Q: What does DFT-PBEsol give for Cd substituting for Ag in Sr2AgGa3Al4 [P-4m2] (1 in 4)?
A: The DOS near E_F (about ±0.4 eV) is 0.258 states/eV per atom.

Q: What does MACE-MPA-0 (machine-learned potential) give for the (100) surface of RuPtNi2 [I-4m2] (7.3 Å film)?
A: The E_surf is 2.27 J/m2.

Q: What does DFT-PBEsol give for Mg8Ga [I4/mmm]?
A: The cell volume per atom is 21.5 Å^3/atom.

Q: What does mBEEF give for a chromium-on-cobalt substitution in cobalt silicide (Co₃Si) [P6₃/mmc] (1 in every 18 substituted) (remark: doubtful: it includes the strain energy of another functional's geometry)?
A: The ΔE_sub is -0.24 eV.

Task: estimate the SG4 result for neutral helium in an interstitial position in Cd₂Sn₂AsSb₃ [C2] (32-atom simulation cell).
Answer: calculated energy gap between occupied and unoccupied states 0.000 eV

Task: estimate the r²SCAN+rVV10 result for Co substituting for V in A15 V3Pd [Pm-3n] (1 in 24).
Answer: DOS near E_F (about ±0.4 eV) 1.230 states/eV per atom

Q: What does SevenNet-0 (machine-learned potential) give for intermetallic FePt₃Ga [C2/c]?
A: The cell volume per atom is 14.8 Å^3/atom.

Task: estimate the DFT-HSE06 result for francium rubidium lutetium fluoride (Fr₂RbLuF₆) [Fm3̄m].
Answer: lattice constant a 9.729 Å

Task: estimate the DFT-PBEsol result for the (001) face of calcium bismuth oxide (CaBi₂O₄) [C2/m] (18.3 Å slab).
Answer: electron affinity 3.72 eV

Q: What does DFT-PBEsol give for cesium rubidium telluride (CsRbTe₃) [Cmc2₁]?
A: The bulk elastic modulus is 16 GPa.

Task: estimate the DFT-r2SCAN result for 9R-BaGeO₃.
Answer: cell volume per atom 13.1 Å^3/atom

Q: What does MACE-MPA-0 (machine-learned potential) give for intermetallic Pd₆Au₅Al [Immm]?
A: The cell volume per atom is 16.4 Å^3/atom.